First-principles data

According to HSEsol, Y2Cu2Ga (Cmmm) has a computed bandgap energy of 0.00 eV.
At the GW (G0W0@PBEsol) level, Cs3Li3Bi2 (R-3m) shows a computed bandgap energy of 1.41 eV.
At the GW (G0W0@PBEsol) level, SnGe2S6 (Fdd2) shows a computed bandgap energy of 3.73 eV.
At the DFT-HSE06 level, LiBeBi (P6_3mc) shows a computed bandgap energy of 1.07 eV.
According to DD-RSH-CAM, ScGaAl2N4 (Cm) has a computed bandgap energy of 4.83 eV.
According to DFT-r2SCAN, BaRu2O6 (P-31m) has a computed bandgap energy of 0.00 eV.
According to LAK, LuAlWO6 (P312) (fixed LaAlWO6 cell) has a computed bandgap energy of 3.60 eV.
According to DFT-HSE06, HgBeZn2S2Se2 (P2) has a computed bandgap energy of 2.08 eV.
According to DFT-r2SCAN, Ga3AsSb2 (Pmm2) has a computed bandgap energy of 0.20 eV.
According to DFT-PBEsol, ZnInGaTe2S2 (P1) has a computed bandgap energy of 1.01 eV.
According to DFT (LDA), Ga4P3As (P-43m) (on the lattice of Ga4P3Sb) has a computed bandgap energy of 0.73 eV. Experiment gives GaP0.75As0.25 (alloy, F-43m) a band gap of 2.12 eV (300 K, indirect, single-crystal epitaxial film, optical measurement).
At the DFT-HSE06 level, Y4AsSbBi2 (P2/m) shows a computed bandgap energy of 0.00 eV.
According to DFT-r2SCAN, vanadium(V) fluoride (P4/n) (under an applied pressure of 3 GPa) has a computed bandgap energy of 3.72 eV.
According to DFT-HSE06, NaZnIrH6 (F-43m) has a computed bandgap energy of 4.30 eV.
At the HSE12 level, LiH2N (Cm) shows a computed bandgap energy of 4.41 eV.
At the DD-r2SCANH level, MgCN2 (R-3m) shows a computed bandgap energy of 6.64 eV.
At the DFT-HSE06 level, RbZnScBr6 (P312) shows a computed bandgap energy of 4.24 eV.
According to DFT-r2SCAN, In4AsPSb2 (Cm) (remark: doubtful: the gap is so narrow that the bands may be crossed or inverted) has a computed bandgap energy of 0.03 eV.
According to r2SCAN0, K2Li2ThO4 (C2/m) has a computed bandgap energy of 5.69 eV.
At the r2SCAN+SOC level, MgAu2ZnGa (P3m1) shows a computed bandgap energy of 0.00 eV.
According to r2SCAN0, Ba2SrS3 (P-3m1) has a computed bandgap energy of 4.07 eV.
At the LAK level, half-Heusler MgPtSb (F-43m) shows a computed bandgap energy of 0.00 eV.
At the HSEsol+SOC level, MgCd4Te5 (R3m) (+0.75% uniaxial strain along [1-100]) shows a computed bandgap energy of 1.29 eV.
At the DFT-HSE06 level, CdAs2O6 (P-31m) (on the lattice of MgAs2O6) shows a computed bandgap energy of 4.68 eV.